Simulation summary

crystal  space group  system  theory  V/N [Å3/atom]
ScInN2  R-3m  +0.75% biaxial strain in the (0001) plane  PBEsol  12.0